Rh(acac)(cod) adsorbed on Rh(211) precovered with 7.9 NH per nm², 1.78 nm² cell, acac: acetylacetonate, cod: 1,5-cyclooctadiene by rev-vdW-DF2 (remark: this method missed its lab check on clean surfaces; it binds differently on the clean surface) => change in adsorption energy from the clean surface (positive if weaker) 2.17 eV
Fe_5 on NH-terminated TiN(111), NH filling every site of the next N layer, no chemical reaction with the support by RPBE (remark: the same calculation in r2SCAN+rVV10 missed its lab check; rests on an intact structure that is metastable against reacting with the surface; its magnetic state differs between methods; an idealized termination; the flat form isn't level) => energy of the heaped or upright form less the flat-lying form -2.74 eV
reaction Ir(C2H4)2(acac)* → Ir(C2H4)(acac)* + C2H4* on Ir(111) precovered with 5.6 NH per nm², 1.61 nm² cell, acac: acetylacetonate by r2SCAN+rVV10//rev-vdW-DF2 (remark: the same calculation in rev-vdW-DF2 missed its lab check on clean surfaces' barriers; the layer has a lower arrangement that the search missed; the layer rearranges into a higher form than its reference, and a lower one may exist; the search may have missed a lower arrangement of the layer; any barrier to entering the layer is left out) => energy of the transition state relative to the gas-phase reactant -0.87 eV
oxygen vacancy near the a-La2O3/a-SiO2 interface, 4-coordinated site (all La) in amorphous La2O3, 3.1 Å away from interface 1 by HSE06 (remark: one site in one model; not converged with the cell's size; a charge may be bound only by the small cell; this method missed its lab check) => effective correlation energy U (charge -1) 0.39 eV
amorphous InGaZnO4 surface carrying 6.9 × 10¹⁴ OH/cm², band of the Ga-O stretch of OH bonded to Ga (mixed with the bend of OH bonded to two Zn; the lower in wavenumber of 2 such; 2 modes per cell) at the reacting site before the step O-H* + MoO2Cl2 → O-MoO2Cl* + HCl, lateral cell size 1.2 nm² by r2SCAN+rVV10 (remark: not checked against measurements; one small patch, and a learned potential made the glass) => infrared intensity (per cell, field normal to the surface) 25 km/mol
Janus WSSe homobilayer with atomic sequence Se-W-S-S-W-Se and stacking sequence AbA BcB from bottom to top, at 4 GPa vertical pressure, sites listed from the bottom up, capitals for anions by r2SCAN+rVV10 (remark: not checked against measurements) => valence band maximum relative to the vacuum above (at Γ) -4.534 eV, share of the valence band maximum on layer 1 from the bottom 46 %, share of the valence band maximum on layer 2 from the bottom 54 %, conduction band minimum relative to the vacuum above (at K) -3.634 eV, share of the conduction band minimum on layer 1 from the bottom 100 %, share of the conduction band minimum on layer 2 from the bottom 0.00 %
As DB with one Al, one Ga and one In back bond near the Al2O3/As-terminated In0.5Ga0.5As(001) interface, 1.1 Å into the In0.5Ga0.5As from interface 1, the upper As-terminated (001) face of In0.5Ga0.5As against Al2O3, total charge 0, reaction: As-H + H′2 → As-H′ + HH′ by HSE06 (remark: one path at one site in one model; an end point may not be fully relaxed; more than one step, with one saddle converged; not checked against measurements) => forward barrier 0.85 eV, reverse barrier 0.85 eV
pristine Pt(111), surface Pt atom (bonded to H and 9 Pt, and to Si of the adsorbate; 0.2 Å above the adsorbate-free surface's top heavy atom; one of 2 alike) beside reacted SiH2Cl2 (split into Cl2Si (on Pt) and 2 × H (on Pt)), surface coverage 0.94 nm⁻² by r2SCAN on r2SCAN+rVV10 geometries (remark: other products may be lower) => Bader charge of Pt (ground state) -0.46 e, Bader charge of Pt (with the core hole, counting its charge) -0.32 e
CH3CH* → CH3* + CH* on D0₂₃ ZrAl3(110) (Al-terminated) by rev-vdW-DF2 (remark: not checked against measurements) => reaction energy (each species adsorbed separately) 0.22 eV
Si52N56H16 model of Si-rich a-SiN:H with 13% hydrogen content, one NH3 molecule, TS at the bottleneck of a single cell, center 1.57 Å from the nearest atom of the guest-free glass, closest contact d(H···H) = 1.31 Å by r2SCAN+rVV10 (remark: the glass is a bond-switching model; bonds of the glass change; for the intact gas, which may also react with the glass; the gas only turns or shifts at the saddle; a lower path may be missing) => Bader charge of the molecule -0.09 e, longest bond length in the molecule 1.041 Å, largest displacement of an atom of the glass 2.05 Å, strain energy of the glass 4.59 eV
isolated W adatom on Ta(110) with 25% Au in the top layer by transition-state theory on RPBE with r2SCAN+rVV10's prefactor (remark: not checked against measurements; the added element's arrangement is assumed; the prefactor is assumed, and may be tenfold off) => rate per path of exchange with a surface atom (25 °C) 0.60 s⁻¹, rate per path of exchange with a surface atom (100 °C) 210 s⁻¹, rate per path of exchange with a surface atom (250 °C) 170000 s⁻¹, rate per path of exchange with a surface atom (400 °C) 6.9e+06 s⁻¹
EtOH adsorbed on Si(111), with one OH on each top Si atom, not dissociated, surface concentration 0.87E14 cm-2 by r2SCAN+rVV10 (remark: not checked against measurements; an idealized termination) => adsorption energy (negative if bound) -0.86 eV
gaseous InMe3(thf), name: trimethyl(tetrahydrofuran)indium by binary-encounter-Bethe (BEB) theory on G0W0 levels//ωB97X-D3(BJ) (remark: not checked against measurements) => electron-impact ionization rate coefficient (Maxwellian electrons, kT = 2 eV) 8.1e-16 m³/s, electron-impact ionization rate coefficient (Maxwellian electrons, kT = 3 eV) 6e-15 m³/s, electron-impact ionization rate coefficient (Maxwellian electrons, kT = 5 eV) 3.7e-14 m³/s, electron-impact ionization rate coefficient (Maxwellian electrons, kT = 10 eV) 1.9e-13 m³/s
HF-adsorbed β-Si3N4(0001) (rearranged, initially clean, 6.0 molecules/nm²), lateral cell area of 1.50 nm² by r2SCAN+rVV10 (remark: a rebuilt layer, which a real surface needn't reach) => highest occupied level of the slab's upper half (relative to vacuum) -6.25 eV, lowest unoccupied level of the slab's upper half (relative to vacuum) -0.93 eV
tetragonal strontium titanium trioxide, Al–F complex (AlTi–FO), charge +1, spin 1/2, on the O site with 4 Sr and 2 Ti at a mean 2.49 Å, about C1 symmetry, nucleus: F with 1 Al at 2.00 Å, 1 Ti at 2.20 Å and 2 Sr at 2.64 to 2.72 Å, part of the defect, 2.64 Å from the atom with the most spin by HSE06 (remark: some of the distortion may be the host's own; in a test radical the isotropic part was over 25% off the all-electron value) => principal ¹⁹F hyperfine value (smallest in size) -14.8 MHz, principal ¹⁹F hyperfine value (middle in size) -17.3 MHz, principal ¹⁹F hyperfine value (largest in size) -18.2 MHz, core-polarization part of the isotropic ¹⁹F hyperfine coupling 1.36 MHz
gallium monophosphide (GaP), N–H complex (N_P–H_i), charge 0, spin 1/2, about C3v symmetry, nucleus: P with 4 Ga at 2.36 Å, 9.97 Å from the atom with the most spin, mean of 3 alike by HSE06 (remark: the isotropic part lacks core polarization) => principal ³¹P hyperfine value (smallest in size) 4.78 MHz, principal ³¹P hyperfine value (middle in size) 5.02 MHz, principal ³¹P hyperfine value (largest in size) 5.32 MHz
a-In–Ga–Zn–O with cation ratio In:Ga:Zn = 3:2:1, O atom (bonded to 2 In and 1 Ga; 2.76 Å from the defect) at an O vacancy (charge +2; the missing O was bonded to 1 In, 2 Ga and 1 Zn; nearest metals In at 2.3 Å, Zn at 2.4 Å, Ga at 2.6 Å, Ga at 2.7 Å and Ga at 3.1 Å) by LAK on r2SCAN geometries (remark: such values missed their lab check; a learned potential made the glass) => quadrupole coupling C_Q of ¹⁷O 5.45 MHz
Zn2SnO4 (P4122) with Ce/(Ce+Zn) = 3.12% (7.7×10²⁰ cm⁻³), periodically repeated neutral dopants, site with 4 O neighbors, r2SCAN lattice constants of the pristine host, no SOC by TASK on r2SCAN geometries (remark: not checked against measurements; the relaxation didn't fully converge) => mean energy of the second-lowest majority-spin Ce f level in the conduction band (above the valence band edge) 4.64 eV, bottom of the second-lowest majority-spin Ce f level in the conduction band (above the valence band edge) 4.37 eV, top of the second-lowest majority-spin Ce f level in the conduction band (above the valence band edge) 4.88 eV, filling of the second-lowest majority-spin Ce f level in the conduction band 0.0 %, share on Ce of the second-lowest majority-spin Ce f level in the conduction band 89 %
bimolecular gas-phase insertion step SiF2 + IrH(CO)4 → Ir(SiHF2)(CO)4 by ωB97M-V on a saddle from the learned potential OrbMol-v2 (remark: not checked against measurements; DFT didn't confirm this saddle) => transition-state electronic energy relative to the separated reactants (singlet path) 175.4 kJ/mol
boron nitride (BN) [F-43m], PKA on the B sublattice, 117 eV transferred to an atom coordinated to 4 N, single event, 184 atoms per cell, 0 K, initial momentum along [-1 1 0.2], 43° off the direction to a bonded atom, B lying 2.5 Å downrange at a lateral offset of 0.3 Å by r2SCAN molecular dynamics => potential energy over the perfect crystal's (at 257.2 fs) 45.34 eV
bare monoclinic ZrO2(001), C atom (in C2H5S; bonded to 2 H, C and S) of reacted EtSH (split into C2H5S (on Zr) and H (on O)), coverage 0.93 per nm² by r2SCAN ΔSCF on r2SCAN+rVV10 geometries (remark: not checked against measurements; the surface is metastable, as it has a lower form; other products may be lower) => core-level C 1s binding-energy shift (relative to C bonded to 2 H, C and S in gaseous EtSH) -1.24 eV, initial-state part of the C 1s shift (relative to C bonded to 2 H, C and S in gaseous EtSH) 0.34 eV, final-state (screening) part of the C 1s shift (relative to C bonded to 2 H, C and S in gaseous EtSH) -1.58 eV
bare, unpassivated NiSi(010) (space group No. 62, Pnma setting, b shortest), surface Si atom (bonded to 3 Ni and Si, and to Si of the adsorbate; 0.5 Å above the adsorbate-free surface's top heavy atom) beside intact adsorbed SiH2, surface coverage 0.89 nm⁻² by PBEsol ΔSCF on r2SCAN+rVV10 geometries (remark: its lab check passed, but had no case like this; the thin slab distorts; the surface is metastable, as it has a lower form; at best metastable, as a reacted form is lower; a bond of the surface opens) => core-level Si 2p3/2 binding energy (from the Fermi level, calibrated to one measured line) 99.36 eV, core-level Si 2p3/2 binding-energy shift (relative to the substrate's own line) -0.41 eV
bare Ni(111), ordered monolayer of the carboxylic acid C13H10O2 (R-COOH → RCOO* + ½ H2, R = biphenyl-4-yl), 3.85 molecules per nm², 2 per cell by rev-vdW-DF2 (remark: this kind of calculation missed its lab check; such tilts were far too large) => mean tilt of the tails from the surface normal 29 degrees
C-type yttrium sesquioxide, Ca–Ge complex (CaY–GeY), S = 1/2 center of charge +1 and roughly C1 symmetry, on one Y site coordinated by 6 O at 2.28 Å on average and another by 6 O at 2.28 Å on average by DD-PBE0 on HSE06 geometries => net spin on all the Ca atoms 0.00 electrons, net spin on all the Ge atoms 0.00 electrons, net spin on all the O atoms 1.03 electrons, net spin on all the Y atoms -0.02 electrons
Al2O3 monolayer in the α-In2Se3 structural family, polar starting point (bottom metal in tetrahedra, top metal in octahedra), relaxed by r2SCAN+rVV10 (remark: not checked against measurements; another form is lower than the polar one) => thickness between its outer atomic planes 4.23 Å, height of the middle anion above the metals' mean 0.203 Å, out-of-plane 2D polarization (positive upward) -36.89 pC/m, electrostatic potential step (vacuum above minus below) -4.166 V
ferroelectric orthorhombic hafnium(IV) oxide, La–Ta complex (LaHf–TaHf), charge -1, spin 1/2, about C1 symmetry, nucleus: Hf with 7 O at 2.04 to 2.24 Å, 3.51 Å from the atom with the most spin by r2SCAN on HSE06 geometries (remark: hardly checked against measurements for such a metal; the electron may be partly the host's own; the isotropic part lacks core polarization) => isotropic ¹⁷⁷Hf hyperfine coupling a 18.9 MHz, axial ¹⁷⁷Hf hyperfine coupling b (A∥ = a + 2b) 0.64 MHz
molybdenum monocarbide (MoC) [P-6m2], vacancy-mediated Hf diffusion, substitutional on the Mo site, paired with V_Mo by RPBE on r2SCAN geometries (remark: not checked against measurements; activation energies built on it missed their lab check) => migration barrier (within the (001) plane) 2.94 eV, upper bound on the migration barrier (in all three dimensions) 3.02 eV, top of the highest hop in which the guest moves (above the lowest guest-vacancy pair) 1.68 eV
N dangling bond (backed by two Si) near the interface of Si3N4 on the polar faces of GaN, 1.8 Å deep in a-Si3N4 on N-face GaN (000-1), interface 2 by HISS (remark: one site in one model; shallow levels aren't counted) => stable charge with the Fermi level at the VBM of GaN 0.00 e, stable charge with the Fermi level at the CBM of GaN -1 e
a-In-Ga-O (cation ratio In:Ga = 1:1), In atom (with a share of the trapped electrons; neighbours O at 2.06, 2.11 and 2.24 Å; nearest metal In at 2.79 Å; 4.55 Å from the defect) at interstitial H (charge -1; as a hydroxyl; nearest metals Ga at 2.3 Å, Ga at 2.6 Å, In at 2.6 Å, Ga at 2.7 Å and In at 2.7 Å) by HSE06 ΔSCF on r2SCAN geometries (remark: not checked against measurements; a learned potential made the glass; metals trap two of the electrons, and in HSE06 such forms are almost never as stable as charge +1; includes a lasting rearrangement of the glass; without the cell's charged background, about 0.2 eV higher per unit of positive charge) => core-level In 3d binding-energy shift (relative to its element's mean in the defect-free film) -0.11 eV
isolated Zr adatom at the A step of stepped Pd(111) (square microfacet) by r2SCAN+rVV10 (remark: this method missed its lab check on metal adatoms; the adatom is metastable, as it's lower once it enters or rearranges the surface; the slab's magnetism may be an artefact) => adsorption energy at the step's foot, from the free atom (negative if bound) -8.512 eV
e⁻ + ZrCl3(hexafluoroacetylacetonate) → ZrCl3 + rearranged hexafluoroacetylacetonate⁺ + 2 e⁻ in the gas phase, hfac: hexafluoroacetylacetonato by PBE0-D3(BJ)//ωB97X-D3(BJ) (remark: not checked against measurements) => thermochemical threshold energy at 0 K 15.05 eV
the gas-phase abstraction Al(CH3CH(CH3)O)(CH3)2 + F → Al(CH3C(CH3)O)(CH3)2 + HF by ωB97X-D3(BJ) => C-H distance (reacting bond in the first reactant) 1.11 Å, C-H Mayer bond order (reacting bond in the first reactant) 0.92, Hirshfeld charge on the Al in the first reactant 0.61 e, Hirshfeld charge on the C at the reaction site in the first reactant 0.03 e